First-principles data

crystal & system & theory & remark & ¹¹⁵In C_Q [MHz] \\
\hline
amorphous InGaZnO$_{4}$ generated with a cooling rate of 3 K/ps & In atom (bonded to 6 O; 3.92 Å from the defect) at an O vacancy (charge +2; the missing O was bonded to 3 In; nearest metals In at 1.9 Å, In at 2.3 Å, In at 2.3 Å, Ga at 3.0 Å and Ga at 3.5 Å) & LAK on r2SCAN geometries & such values missed their lab check, which had only other elements; a learned potential made the glass; the sign means little, as η is near 1 & -198 \\